Simulation summary

[LC-ωPBE-D3(BJ)/SMD//B3LYP-D4] water-induced Si–O bond rupture facilitated by aqueous NH3 in the organosilicate low-k model compound Si(CH3)2(OH)-OSiH3, 3 additional explicit H₂O, etchant at 1 mol L⁻¹, associative reaction path (remark: this method missed its lab check): Gibbs free energy barrier at 25 °C (largest rise from the reactants or any preceding minimum) = 84.2 kJ mol⁻¹, log10 of the per-bond transition state theory rate in s⁻¹ at 25 °C in 1 M etchant = -2.0